hexagonal gallium mononitride, complex formed by interstitial Ga and a P substitutional on N, net charge +1 e by r2SCAN (remark: such values missed their lab check, which had only other elements) -> initial-state Ga 2p binding-energy shift from the perfect crystal (one atom 3.2 Å from the defect's centre) 0.93 eV, initial-state Ga 2p binding-energy shift from the perfect crystal (one atom 3.4 Å from the defect's centre) 0.71 eV
beta-gallium sesquioxide (C2/m), complex formed by interstitial Ga and an In substitutional on Ga, net charge +1, at the Ga lattice position having 6 O atoms 1.94 to 2.07 Å away by r2SCAN (remark: such values missed their lab check, which had only other elements) -> initial-state Ga 2p binding-energy shift from the perfect crystal (one atom 1.4 Å from the defect's centre, the lower in value of 2 sorts there) 0.25 eV, initial-state Ga 2p binding-energy shift from the perfect crystal (one atom 1.4 Å from the defect's centre, the higher in value of 2 sorts there) 0.34 eV, initial-state Ga 2p binding-energy shift from the perfect crystal (one atom 3.4 Å from the defect's centre) 0.49 eV, initial-state Ga 2p binding-energy shift from the perfect crystal (one atom 3.7 Å from the defect's centre) 0.49 eV, initial-state Ga 2p binding-energy shift from the perfect crystal (one atom 4.0 Å from the defect's centre) 0.52 eV, initial-state Ga 2p binding-energy shift from the perfect crystal (one atom 4.9 Å from the defect's centre) 0.52 eV